Computed values

- MnAl2O4 spinel (Fd-3m), neutral Mn vacancy defect, supercell size: 28 atoms: DFT (r2SCAN) total spin magnetic moment of the cell 5.012 Bohr magnetons, highest spin moment of any atom 4.168 Bohr magnetons
- RbKH2 (R-3m), neutral Rb vacancy, 28-atom cell: DFT (LDA) total spin magnetic moment of the cell 0.989 Bohr magnetons, highest spin moment of any atom 0.040 Bohr magnetons
- ReO3-type AlF3, neutral Al vacancy defect, supercell size: 32 atoms: vdW-DF-C09 total spin magnetic moment of the cell 3 Bohr magnetons, highest spin moment of any atom 0.439 Bohr magnetons
- NaBiS2 (R-3m), neutral Na-on-Bi antisite, supercell size: 28 atoms: DFT (LDA) total spin magnetic moment of the cell 0.000 Bohr magnetons, highest spin moment of any atom 0.000 Bohr magnetons
- SnSSe (P2_1/m), P dopant on a Se site, 1-in-8 replacement: r2SCAN+D3(BJ) total spin magnetic moment of the cell 0.999 Bohr magnetons, highest spin moment of any atom 0.285 Bohr magnetons
- Zn2SeS (P3m1), Fe substituting for Zn (next to 3 S and 1 Se), 1 in 16: DFT (r2SCAN) total spin magnetic moment of the cell 4 Bohr magnetons, highest spin moment of any atom 3.353 Bohr magnetons
- ordered Ga1.5Al0.5O3 (R3), neutral Al vacancy defect, supercell size: 40 atoms: AM05 total spin magnetic moment of the cell 3 Bohr magnetons, highest spin moment of any atom 0.326 Bohr magnetons
- ZnCo2S4 (Fd-3m), neutral Co self-interstitial, supercell size: 28 atoms: revPBE (remark: doubtful: the moment doesn't fit the electron count, so bands are partly filled on this k-mesh) total spin magnetic moment of the cell 0.627 Bohr magnetons, highest spin moment of any atom 0.366 Bohr magnetons